* MgPd2Cd (Fm-3m): r2SCAN DOS within ~0.2 eV of EF 0.392 states/eV per atom, ⟨vF⟩ 8.524 10⁵ m/s, intraband plasma frequency ωp (isotropic average) 7.432 eV, ρ0λ averaged over transport directions 8.767 10⁻¹⁶ Ω m²